First-principles data

* monoclinic AlRbSi₂O₆ (space group No. 9): r2SCAN net magnetization 0.0 μB per atom
* AcPt (space group Pnma): r2SCAN formation energy from the elements -1.2 eV per atom